{"compound": "HI/hydroxylated α-Al2O3(0001), bridging OH density 15.3 nm⁻²", "system": "molecularly adsorbed at 0.73 per nm²", "method": "r2SCAN+rVV10", "remark": "at best metastable, as a reacted form is lower in r2SCAN+rVV10", "shortest nonbonded distance from adsorbate I to surface O [Å]": 2.85, "largest change in I-H bond length on adsorption [Å]": 0.021}